With ωB97X-D3(BJ), we obtain for gaseous Sb(vinyl)⁺ (doublet, cation of: vinylantimony) a zero-point energy of 1.126 eV, a lowest harmonic wavenumber of 250 cm-1 and a highest harmonic wavenumber of 3240 cm-1.
With ωB97X-D3(BJ), we obtain for gaseous As(SH)2⁺ (singlet, cation of: bis(sulfanyl)arsenic) a zero-point energy of 0.565 eV, a lowest harmonic wavenumber of 173 cm-1 and a highest harmonic wavenumber of 2716 cm-1.
With ωB97X-D3(BJ), we obtain for gaseous Cu(NEt2)⁺ (doublet, cation of: (diethylamido)copper) a zero-point energy of 3.739 eV.
Calculations on gaseous BMe(PH3) (name: methyl(phosphine)boron) with ωB97X-D3(BJ) (remark: a ground state's spin is unsure) yield a zero-point energy of 1.801 eV.
Calculations on gaseous CuCp(thf)⁻ (doublet, in loosely held pieces, anion of: (cyclopentadienyl)(tetrahydrofuran)copper) with ωB97X-D3(BJ) (remark: the ion is at best metastable) yield a zero-point energy of 5.446 eV.
Calculations on gaseous Mo(CO)3(PF3)⁻ (doublet, anion of: tricarbonyl(trifluorophosphine)molybdenum) with ωB97X-D3(BJ) yield a zero-point energy of 0.937 eV.
Calculations on gaseous SH(OMe)⁺ (doublet, cation of: hydrido(methoxo)sulfur) with ωB97X-D3(BJ) yield a zero-point energy of 1.403 eV, a lowest harmonic wavenumber of 61 cm-1 and a highest harmonic wavenumber of 3221 cm-1.
Calculations on gaseous Mo(NtBu)Me2⁻ (doublet, anion of: (tert-butylimido)dimethylmolybdenum) with ωB97X-D3(BJ) (remark: a ground state's spin is unsure) yield a zero-point energy of 5.254 eV.
With ωB97X-D3(BJ), we obtain for gaseous TeH(SH)⁻ (doublet, anion of: hydrido(sulfanyl)tellurium) a zero-point energy of 0.375 eV.
With ωB97X-D3(BJ), we obtain for gaseous SiMe2(nPr)⁻ (singlet, anion of: dimethyl(propyl)silicon) a zero-point energy of 4.512 eV.
With ωB97X-D3(BJ), we obtain for gaseous Hf(MeCp)2Me(OMe)⁺ (doublet, cation of: methoxo(methyl)bis(methylcyclopentadienyl)hafnium) a zero-point energy of 8.202 eV.
With ωB97X-D3(BJ), we obtain for gaseous GaMe2(CF3)⁻ (doublet, anion of: dimethyl(trifluoromethyl)gallium) a zero-point energy of 2.266 eV.
With ωB97X-D3(BJ), we obtain for gaseous Te2⁺ (doublet, cation of: ditellurium) a zero-point energy of 0.017 eV and a harmonic wavenumber of 267 cm-1.
Calculations on gaseous Sn(allyl)Cl3 (name: (allyl)trichlorotin) with ωB97X-D3(BJ) yield a zero-point energy of 2.031 eV.
Calculations on gaseous BFCl (name: chlorofluoroboron) with ωB97X-D3(BJ) yield a zero-point energy of 0.157 eV.
Calculations on gaseous RhF4 (name: rhodium tetrafluoride) with ωB97X-D3(BJ) yield a zero-point energy of 0.236 eV, a lowest harmonic wavenumber of 38 cm-1 and a highest harmonic wavenumber of 746 cm-1.
With ωB97X-D3(BJ), we obtain for gaseous SbCl2(OMe)⁺ (doublet, cation of: dichloro(methoxo)antimony) a zero-point energy of 1.119 eV, a lowest harmonic wavenumber of 33 cm-1 and a highest harmonic wavenumber of 3175 cm-1.
With ωB97X-D3(BJ), we obtain for gaseous BF2Cl (name: chlorodifluoroborane) a zero-point energy of 0.296 eV.
Calculations on gaseous MoCl2(CO)2 (name: dicarbonyldichloromolybdenum) with ωB97X-D3(BJ) yield a zero-point energy of 0.506 eV, a lowest harmonic wavenumber of 63 cm-1 and a highest harmonic wavenumber of 2143 cm-1.
With ωB97X-D3(BJ), we obtain for gaseous SiCpMe2⁺ (singlet, cation of: (cyclopentadienyl)dimethylsilicon) a zero-point energy of 4.340 eV.
With ωB97X-D3(BJ), we obtain for gaseous InMe2(dmp)⁻ (doublet, rearranged, anion of: (3-dimethylaminopropyl)dimethylindium (DADI)) (remark: the ion is at best metastable) a zero-point energy of 6.419 eV.
Calculations on gaseous Ir(Me-amd)2 (name: bis(N,N'-dimethylacetamidinato)iridium) with ωB97X-D3(BJ) yield a zero-point energy of 7.181 eV.
With ωB97X-D3(BJ), we obtain for gaseous AsHF⁺ (singlet, cation of: fluorohydridoarsenic) a zero-point energy of 0.245 eV.
With ωB97X-D3(BJ), we obtain for gaseous AsO (name: arsenic monoxide) a zero-point energy of 0.066 eV and a harmonic wavenumber of 1060 cm-1.